Calculated properties

crystal & space group & case & functional & remark & mean electron effective mass [electron masses] \\
\hline
GaInSTe & R3m & free-standing 2D crystal, 1 layer & r²SCAN+D3(BJ)-ATM+SOC & - & 0.21 \\
BrClO2Tl2 & Pmm2 & free-standing 2D crystal, 1 layer & MS1 & - & 0.36 \\
Pt3NiO8 & R-3m & sheet, 2 layers & HSE06 & - & 3.66 \\
SrCaGeO4 & Cmcm & - & PBEsol & doubtful: it relaxed to a cell whose proportions differ from the given one's by over 8% & 0.41 \\
WSSe & Pm & sheet, 1 layer & r²SCAN+D3(BJ) & - & 0.35 \\
ordered In0.5Al0.5S & P-1 & - & r²SCAN-L & - & 0.24 \\
O6TaVZn & Cm & - & PBEsol+U & doubtful & 2.54 \\
Cs2SeTe3Ti2 & P1 & - & r2SCAN & doubtful & 1.81 \\
Cl2PtTe & P-1 & - & rVV10 & - & 0.47 \\
H4Hf4I4Se3Te & R3m & - & SCAN+rVV10 & - & 0.62 \\
BiInSb2Se6 & Cm & - & r²SCAN+D3(BJ) & - & 0.24 \\
MgZn4S4Se & Imm2 & - & PBEsol & - & 0.17 \\